Computed values

## C on Ga's site with added H near the interface of Si3N4 on the polar faces of GaN, 0.5 Å from the Si3N4/Ga-face GaN(0001) interface (interface 1), on the GaN side
DFT-HSE06 results
remark: one site in one model; includes a wider rearrangement of the stack; this method missed its lab check
defect transition level (+2/0) above E_V of GaN: 2.28 eV

## a Ga vacancy with added 2 H near the interface of Al2O3 on GaN(0001), 0.8 Å into the GaN from interface 1, the Ga face, (0001), of GaN against Al2O3
DFT-r2SCAN results
remark: one site in one model; a metastable level in HSE06; includes a wider rearrangement of the stack; a broken-symmetry spin state; the same calculation in HSE06 missed its lab check
defect transition level (+2/+1) above E_V of GaN: 0.72 eV

## vacant Ga site near the interface of pseudomorphic Al0.25Ga0.75N on GaN(0001), 4.2 Å deep on the Al0.25Ga0.75N side of interface 1 with Ga-polar (0001) GaN, 4 N neighbours
HISS results
remark: one site in one model; a metastable level in HSE06; a broken-symmetry spin state; the same calculation in HSE06 missed its lab check
defect transition level (+1/0) above E_V of GaN: 1.43 eV

## Ga vacancy near the interface of SiO2 on the polar faces of GaN, interface 1: Ga-polar GaN(0001) against SiO2, site 0.6 Å into GaN with 3 N and 1 O neighbours
HISS results
remark: one site in one model; a metastable level in HSE06; a nearby site is lower; a lower state of another sort isn't counted; includes a wider rearrangement of the stack; the same calculation in HSE06 missed its lab check
defect transition level (-1/-2) above E_V of GaN: 2.56 eV

## near-interface H_i at the GaN(0001)/Al2SiO5 interface, Ga-face (0001) GaN against a-Al2SiO5, interface 1, 5.0 Å into the amorphous side, neighbours 1 O (charge +1) or 1 Si (charge -1)
TASK results
remark: one site in one model; the same calculation in HSE06 missed its lab check
defect transition level (+1/-1) above E_V of GaN: 2.74 eV

## interstitial H in the near-interface region of a pseudomorphic Al0.5Ga0.5N/GaN(0001) heterostructure, interface 1: Ga-face GaN(0001)/Al0.5Ga0.5N, 2.7 Å into GaN, coordination: 1 N (q = +1), 3 Ga (q = -1)
DFT-r2SCAN results
remark: one site in one model; a metastable level in HSE06; the same calculation in HSE06 missed its lab check
defect transition level (0/-1) above E_V of GaN: 1.49 eV

## •N≡Ga3 dangling bond with an added F, near the interface of HfO2 on GaN(0001), 1.2 Å from the HfO2/N-face GaN(000-1) interface (interface 2), on the GaN side
DFT-r2SCAN results
remark: one site in one model; a lower structure may be missing; the passivant doesn't stay bonded at the defect; the defect moves or rebonds away from this site; its depth differs with its charge; the same calculation in HSE06 missed its lab check
defect transition level (-1/-2) above E_V of GaN: 0.74 eV